## Co-Al compound CoAl (Pm-3m), suspended (100)-oriented film, 0.71 nm in thickness,, 5 atomic layers, both faces Al-terminated, 300 K, current along [010]
RPBE on rescaled PBEsol geometries results
remark: not checked against measurements
Sharvin conductance per unit width: 7.46 G₀/nm
G$_{ballistic}$/A: 0.805 ×10¹⁵ S/m²
ballistic conductance per area normalized to the bulk value: 1.72
σ/σ$_{bulk}$ (same constant τ): 2.01
G↑/(G↑ + G↓) in the ballistic limit (↑ = majority spin): 81 %

## α-Al$_2$O$_3$ (R-3c), Si$_{\mathrm{Al}}$ defect, charge +1, no free-carrier scattering, 1e20 defects/cm³, 300 K, relaxation-time approximation
PBEsol (partly with r²SCAN force constants) + T-matrix and Boltzmann transport results
remark: the same calculation in r2SCAN missed its lab check on dopants that give free carriers; the defect's scattering is probably a little low
phonon frequency f_50 at 50% of the accumulated κ$_{ph}$: 4.8 THz
MFP below which phonons contribute 50% of the lattice thermal conductivity: 51 nm

## bare m-HfO$_2$(-111) with adsorbed SiF$_4$, coverage 0.76 per nm², intact
r²SCAN+rVV10 results
remark: at best metastable, as a reacted form is lower in r2SCAN+rVV10
shortest bond from adsorbate F to surface Hf: 2.19 Å
shortest bond from adsorbate Si to surface O: 1.64 Å
largest Δr(Si–F) upon adsorption: 0.245 Å

## B at the symmetric tilt GB in hcp Ru with boundary plane (11-21) and tilt axis [1-100], 1.19 solute atoms per nm²
PBEsol results
remark: the same calculation in r2SCAN missed its lab check
E$_{seg}$ at the most stable site (reference: most stable site in bulk Ru, negative = bound): -0.35 eV

## the gas-phase reaction HfI4 + Si(CH3)(OSiH3)3 → Hf(CH3)I3 + SiI(OSiH3)3, second reactant: a molecular model of a methyl; surface modeled: a low-k organosilicate
ωB97X-D3(BJ) results
ΔS$_{rxn}$ at 298 K and 1 bar: 35.4 J/(mol K)
zero-point energy correction to the reaction enthalpy: -6.9 kJ mol⁻¹

## A15 GaNb$_3$, r2SCAN structure
r²SCAN+SOC results
remark: the lattice has imaginary phonons at 295 K in one or more functionals
Fermi velocity averaged over the Fermi surface: 3.18 ×10⁵ m/s

## bare Cu(111), reaction OctPO3H2 → C8H18O3P* + H* (by O-H scission; OctPO3H2 = octylphosphonic acid), 1.48 nm² cell
rev-vdW-DF2//r²SCAN+rVV10 results
remark: not checked against measurements
E(adsorbed products) − E(separated reactants), with the surface annealed: -1.55 eV

## NH$_3$-assisted hydrolysis of the Si–Ge bond in the SiGe cluster model SiH$_2$(GeH$_3$)-GeH$_3$ in aqueous solution, 3 further explicit waters, etchant at 1 mol/L, direct path with no adduct
ωB97M-V/SMD//B3LYP-D4 results
remark: this method missed its lab check; ωB97M-V's barriers for Ge and SiGe are far above those from measured etch rates
Gibbs free energy barrier at 25 °C (largest rise from the reactants or any preceding minimum): 78.0 kJ mol⁻¹
log10 of the per-bond transition state theory rate in s⁻¹ at 25 °C in 1 M etchant: -0.9
log10 of the dilute-limit bimolecular TST rate constant per bond in M⁻¹ s⁻¹ at 25 °C: -0.9

## substrate-free ZrO$_2$ film 5 cation layers thick, cut parallel to the (111) plane of the cubic Fm-3m crystal, at +1.5% biaxial strain, bare, held to its symmetry
r²SCAN+rVV10 results
remark: not checked against measurements; keeps its phase only while its symmetry is held
mean bond length in cation plane 1 from each surface, averaged over both sides: 2.209 Å
mean bond length in cation plane 2 from each surface, averaged over both sides: 2.203 Å
mean bond length in cation plane 3 from each surface, averaged over both sides: 2.212 Å

## tetragonal rutile O$_2$Sn, Na$_{\mathrm{Sn}}$ defect, charge -3, no free-carrier scattering, 1e20 defects/cm³, 300 K, relaxation-time approximation
HSE06 (partly with r²SCAN force constants) + T-matrix and Boltzmann transport results
remark: the same calculation in r2SCAN missed its lab check on dopants that give free carriers; the defect's scattering is probably a little low; the change in the bonds probably reaches beyond the atoms calculated
phonon frequency f_50 at 50% of the accumulated κ$_{ph}$: 2.4 THz
MFP below which phonons contribute 50% of the lattice thermal conductivity: 87 nm

## zinc-blende GaP, O$_{\mathrm{i}}$ defect, neutral, 1e20 defects/cm³
PBEsol (partly with r²SCAN force constants) + T-matrix and Boltzmann transport results
remark: the same calculation in r2SCAN missed its lab check; rough, as an atom is too loosely held to be harmonic
mode-averaged phonon-defect scattering rate at ν = 0.5 THz: 0.11 ns⁻¹
mode-averaged phonon-defect scattering rate at ν = 1 THz: 0.29 ns⁻¹
mode-averaged phonon-defect scattering rate at ν = 1.5 THz: 1.2 ns⁻¹
mode-averaged phonon-defect scattering rate at ν = 2 THz: 12 ns⁻¹
mode-averaged phonon-defect scattering rate at ν = 3 THz: 41 ns⁻¹

## α-cristobalite SiO2(101) with 4.9 Si-H per nm², recoil ejection of O from the surface, kick along the outward normal to the O atom, which has 2 O-Si bonds to the surface and lies 1.34 Å below the highest atom, 1.63 nm² cell at 0 K
r²SCAN molecular dynamics results
remark: not checked against measurements; from the kinematics of one elastic head-on hit from behind, so not a sputtering threshold
minimum He ion energy needed to transfer the threshold recoil energy: 19.1 eV
minimum Ne ion energy needed to transfer the threshold recoil energy: 12.4 eV
minimum Ar ion energy needed to transfer the threshold recoil energy: 14.9 eV
minimum Kr ion energy needed to transfer the threshold recoil energy: 22.7 eV
minimum Xe ion energy needed to transfer the threshold recoil energy: 31.5 eV
electron beam energy at the knock-on threshold: 82.4 keV

## tetragonal (P42/nmc) ZrO2 with Ce on 12.5% of the cation sites, clamped to the polar phase's (111) plane at 0% biaxial strain, in its own lowest orientation, one quasi-random Zr28Ce4O64 cell
r²SCAN+rVV10 results
remark: not checked against measurements
calculated bandgap energy (counting any defect levels): 2.6 eV

## bare Pt(111) surface, reaction [C4H9S]* + Hf(NMe2)4 → NMe2* + [C4H9S]Hf(NMe2)3 (Hf(NMe2)4 = tetrakis(dimethylamido)hafnium) at a full inhibitor layer of butanethiol (bound by BuSH → C4H9S* + ½ H2; 5.4 per nm²), 1.67 nm² cell, gas at 10 Pa
transition-state theory on rev-vdW-DF2//r²SCAN+rVV10 results
remark: not checked against measurements; a surface atom is drawn up, over an unknown barrier; an inhibitor lifts off the surface, over an unknown barrier; from a constrained structure, not a true saddle; with estimated vibrations
log10(k/s⁻¹) from the adsorbed state at 250 °C: -26.2

## InGaZnO4 (P2/m), vacancy of O next to interstitial H, with its cations ordered, on the O site with 3 In + 1 Zn neighbours at a mean 2.12 Å, net spin 1 μB at charge +2 and 0 μB at charge +1, in a metastable form at charge +1
HISS results
remark: one charge is never the lowest (negative U); the pair isn't bound at some charges; one vibration describes it poorly; such values missed their lab check
mean number of phonons emitted (Huang–Rhys factor) on relaxing in charge state +2 from the charge +1 geometry: 64
effective mode energy in charge state +2, one-dimensional +2/+1 configuration coordinate: 20 meV
mean number of phonons emitted (Huang–Rhys factor) on relaxing in charge state +1 from the charge +2 geometry: 45
effective mode energy in charge state +1, one-dimensional +2/+1 configuration coordinate: 19 meV
full width at half maximum of the emission band at 0 K for hole capture at charge +1: 0.43 eV

## gaseous TaCl5(CO), name: carbonylpentachlorotantalum
binary-encounter-Bethe (BEB) theory on Hartree-Fock orbitals with an ωB97M-V threshold results
remark: not checked against measurements; its ionization threshold is unsure; Hartree-Fock's electronic state may differ from DFT's
total electron-impact ionization cross section Q$_{ion}$(100 eV): 19.9 Å²
total electron-impact ionization cross section Q$_{ion}$(200 eV): 15.9 Å²
total electron-impact ionization cross section Q$_{ion}$(500 eV): 9.31 Å²
total electron-impact ionization cross section Q$_{ion}$(1000 eV): 5.65 Å²

## bare W(110), reaction Hf(MeCp)2Me(OMe) → Hf(MeCp)2(OMe)* + Me* (Hf(MeCp)2Me(OMe) = methoxo(methyl)bis(methylcyclopentadienyl)hafnium) at a full inhibitor layer of butylphosphonic acid (bound by BuPO3H2 → PC4H10O3* + ½ H2; 5.4 per nm²), 1.48 nm² cell, gas at 10 Pa
transition-state theory on r²SCAN+rVV10 results
remark: not checked against measurements; a surface atom is drawn up, over an unknown barrier; from a constrained structure, not a true saddle; its electronic state is in doubt; the final products' energy is unknown; the inhibitors move aside, over an unknown barrier; with estimated vibrations
common logarithm of the net per-site reaction rate in s⁻¹ at 150 °C, competition from other reactions ignored: -139.7
common logarithm of the net per-site reaction rate in s⁻¹ at 250 °C, competition from other reactions ignored: -114.0
common logarithm of the net per-site reaction rate in s⁻¹ at 350 °C, competition from other reactions ignored: -96.5

## neutral In atom interacting with a neutral Pb atom in vacuum, lowest electronic state found, the interaction energy over the bare nuclei's repulsion
scalar-relativistic r²SCAN results
remark: not checked against measurements
screening function of the repulsive pair potential at 0.4 Å: 0.0605
screening function of the repulsive pair potential at 0.45 Å: 0.0477
screening function of the repulsive pair potential at 0.5 Å: 0.0385
screening function of the repulsive pair potential at 0.6 Å: 0.0260
screening function of the repulsive pair potential at 0.7 Å: 0.0176
screening function of the repulsive pair potential at 0.8 Å: 0.0121

## wet-etch step in which aqueous H$_3$PO$_4$ breaks the Si-N bond of SiH$_3$-NHSiH$_3$ (a cluster representing high-hydrogen-content nitride or polysilazane), 3 further explicit waters, etchant at 1 mol/L, direct path with no adduct
LC-ωPBE-D3(BJ)/SMD//B3LYP-D4 results
remark: this method missed its lab check; ωB97M-V's Si-N barriers are far below those from measured etch rates
Gibbs free energy barrier at 25 °C (largest rise from the reactants or any preceding minimum): 53.5 kJ mol⁻¹
log10 of the per-bond transition state theory rate in s⁻¹ at 25 °C in 1 M etchant: 3.4

## fluorosilicate glass (SiOF) with 7 atomic percent fluorine (model composition Si$_{36}$F$_8$O$_{68}$), reaction Si-O + NH3 → Si-NH2 + H-O of one molecule with one Si-O bond, at one 1.62 Å bond picked as typical, with the attacked Si bonded to 4 O, and the leaving O to 2 Si at an angle of 141° to the bond
transition-state theory on r²SCAN+rVV10 results
remark: not checked against measurements; the glass is a bond-switching model; no tunnelling or back reaction
log10 of the pre-exponential factor in s⁻¹ at 900 °C, including the zero-point contribution: 10.5

## surface monovacancy on (321)-oriented bcc Mo, ideal cut
r²SCAN results
remark: not checked against measurements
formation energy relative to the bulk: 0.56 eV

## surface reaction CH$_3$O_ads → HCHO_ads + H_ads on CoSi$_2$(110), Co/Si termination
r²SCAN+rVV10//rev-vdW-DF2 results
remark: the same calculation in rev-vdW-DF2 missed its lab check; the barrier may be too low, as DFT didn't follow the whole path
activation energy from the adsorbed reactant: 1.27 eV

## gaseous IrH2F⁺, doublet, cation of: fluorodihydridoiridium
ωB97M-V//ωB97X-D3(BJ) results
ΔE$_{el}$(doublet → quartet): 0.44 eV

## pristine TiN(100), Ru atom (bonded to 4 O, and to N of the surface) of intact adsorbed RuO4, coverage 0.86 per nm²
r²SCAN ΔSCF on r²SCAN+rVV10 geometries results
remark: its lab check passed, but had no case like this; partly dissociated, with a bond stretched by over 18%; its calibration, in a metal, may not carry over; less sure for a transition metal in a compound
Ru 3d5/2 binding energy (referenced to the Fermi level, calibrated to one measured line): 280.48 eV